Calculated properties

trinickel silicide (Pm$\bar{3}$m, No. 221), rhodium impurity atoms dissolved, rich limits from the elemental reference phases or the onset of spontaneous vacancy formation, neglecting secondary compound phases / PBEsol on r2SCAN geometries (remark: the same calculation in r2SCAN missed its lab check; this route is in doubt) / activation energy for Ni-vacancy-mediated diffusion at equilibrium under Ni-rich conditions, referenced to the most stable site: 2.83 eV / Si-rich equilibrium activation enthalpy of diffusion via V_Ni, with its most stable site as the zero of energy: 2.12 eV
nickel disilicide (Fm$\bar{3}$m, No. 225), osmium impurity atoms dissolved, rich limits from the elemental reference phases or the onset of spontaneous vacancy formation, neglecting secondary compound phases / optB86b-vdW on r2SCAN geometries (remark: the same calculation in r2SCAN missed its lab check) / activation energy for Ni-vacancy-mediated diffusion at equilibrium under Ni-rich conditions, referenced to the most stable site: 6.27 eV / Si-rich equilibrium activation enthalpy of diffusion via V_Ni, with its most stable site as the zero of energy: 5.29 eV
Ni$_{2}$Al$_{3}$ (P$\bar{3}$m1, No. 164), osmium impurity atoms dissolved, rich limits from the elemental reference phases or the onset of spontaneous vacancy formation, neglecting secondary compound phases / PBEsol on r2SCAN geometries (remark: the same calculation in r2SCAN missed its lab check) / activation energy for Ni-vacancy-mediated diffusion at equilibrium under Ni-rich conditions, referenced to the most stable site: 4.86 eV / Al-rich equilibrium activation enthalpy of diffusion via V_Ni, with its most stable site as the zero of energy: 3.30 eV